First-principles data

Formula; Symmetry; System; Method; Remark; Result
Ag2TlNbO4; I-42m; on the lattice of Na2TlNbO4; DD-r2SCANH; -; calculated Eg 3.77 eV
AuFeIBr3; P1, triclinic; -; PBEsol; -; total magnetic moment per atom 0.00 μB/atom
HfTiN2O; I4mm; -; LDA; doubtful; me* 0.31 m_e
C4H5N3O2; P1; -; HSE06+D3(BJ); -; lowest optical-branch frequency at the BZ center (negative for an imaginary mode) 66.38 1/cm